Simulation summary

With GGA-PBEsol, we obtain for TiSiO4 in C2 a bulk modulus of 13 GPa. Calculations on a sheet of Bi2Se3 with GGA-PBE yield an ionization energy of 6.12 eV. With GGA-PBE, we obtain for Ruddlesden-Popper strontium orthotitanate in No. 139 (-1% biaxial strain in the (110) plane) (remark: doubtful) a hole mass (harmonic mean over directions) of 1.514 m_e. With GGA-PBEsol, we obtain for monoclinic MgCd2Zn3O6 in No. 8 a mean electron mass of 0.12 m_e. With GGA-PBEsol, we obtain for hexagonal CrMoNi6 in No. 187 (at 2.5 GPa) a density of states within about 0.2 eV of the Fermi level of 1.102 states/eV per atom, a spin polarisation near the Fermi level of 31.29 % and a largest spin moment on one atom of 2.076 μB. With SevenNet-l3i5 (machine-learned potential), we obtain for rhombohedral Co2Ni3Si10 in No. 166 (+1.6% biaxial strain in the (0001) plane, other dimensions held) an energy relative to the unstrained cell of 6.966 meV/atom and a mean in-plane stress, positive in tension of 5.059 GPa. Calculations on InS in P63/mmc with DFT-LDA yield a bulk modulus of 35 GPa. With SevenNet-l3i5 (machine-learned potential), we obtain for orthorhombic TiTaW in No. 74 a lowest optical phonon at the zone centre (negative if imaginary) of 90.33 cm⁻¹. Calculations on CuZn4 in C2/m (+1% uniaxial strain along [100]) with GGA-PBE yield a longest distance from Cu to its first shell of neighbours of 2.732 Å and a mean transverse strain of -0.231 %. Calculations on rhombohedral BaFe2HfO6 in No. 146 with GGA-PBEsol (remark: doubtful: it includes the strain energy of another functional's geometry) yield an energy of formation of -2.32 eV/atom. Calculations on rhombohedral LaLuAl2O6 in No. 155 with MACE-MPA-0 (machine-learned potential) yield a volume of 10.6 Å³/atom. With GGA-PBEsol, we obtain for Si2CGe in Cm (+1.2% biaxial strain in the (010) plane) a longest distance from C to its first shell of neighbours of 2.126 Å and a strain normal to the (010) plane of -1.970 %. With TPSS, we obtain for an ultrathin sheet of BiAsSe2Te (+2% biaxial strain in its plane) a theoretical band gap of 0.83 eV. With GGA-PBEsol, we obtain for monoclinic Co3NiSi8 in No. 12 a volume of 12.6 Å³/atom. With GGA-PBE, we obtain for LuMn2BSi in Cmcm a net moment of 0.41 μB/atom. With GGA-PBE, we obtain for LaLu2AlO6 in P3m1 (on the lattice of LaLu2ScO6) a theoretical band gap of 2.67 eV.